CrVO(PO4) (C2/c), transition: Néel
functional: r2SCAN+rVV10 fit to orders, mean field
mean-field Néel temperature T_N from energy mapping: 851 K

MnO (P-6m2, #187), transition: Néel
functional: r2SCAN+U fit to orders, mean field
mean-field Néel temperature T_N from energy mapping: 286 K

Gd2HgSe4 (I-42d), transition: Néel
functional: r2SCAN fit to orders, mean field
mean-field Néel temperature T_N from energy mapping: 5 K

LiMnAs (F-43m, #216), transition: Néel
functional: r2SCAN fit to orders, mean field
mean-field Néel temperature T_N from energy mapping: 371 K

Ba<sub>2</sub>MnScO<sub>5</sub> (Pmc2<sub>1</sub>, #26), transition: Néel
functional: r2SCAN+U fit to orders
mean-field Néel temperature T_N from energy mapping: 283 K
θ<sub>CW</sub> (fit to energies of magnetic configurations): 173 K
magnon band width W<sub>mag</sub> (fit to spin configurations): 65 meV
spin-wave speed c from a spin model fitted to the energies of magnetic orderings: 6.7 km s⁻¹

FeOF (Pca21), transition: Néel
functional: r2SCAN+U fit to orders, mean field
mean-field Néel temperature T_N from energy mapping: 773 K

Ni<sub>2</sub>PtO<sub>4</sub> (Cmmm, #65), transition: Néel
functional: r2SCAN+U fit to orders
mean-field Néel temperature T_N from energy mapping: 324 K
θ<sub>CW</sub> (fit to energies of magnetic configurations): -342 K
magnon band width W<sub>mag</sub> (fit to spin configurations): 91 meV
spin-wave speed c from a spin model fitted to the energies of magnetic orderings: 32.9 km s⁻¹

K2AgFeBr6 (P21/c), transition: Néel
functional: r2SCAN+rVV10 fit to orders, mean field
mean-field Néel temperature T_N from energy mapping: 116 K

Rb<sub>2</sub>HgMnCl<sub>6</sub> (Fm-3m, #225), transition: Néel
functional: r2SCAN+U fit to orders, mean field
mean-field Néel temperature T_N from energy mapping: 42 K

CdCl2-type CoCl<sub>2</sub>, transition: Néel
functional: r2SCAN+rVV10 fit to orders, mean field
mean-field Néel temperature T_N from energy mapping: 64 K

rock-salt CoO (Fm-3m), transition: Néel
functional: r2SCAN+U fit to orders, mean field
mean-field Néel temperature T_N from energy mapping: 351 K

CrVF4 (C2/m), transition: Néel
functional: r2SCAN+rVV10 fit to orders, mean field
mean-field Néel temperature T_N from energy mapping: 41 K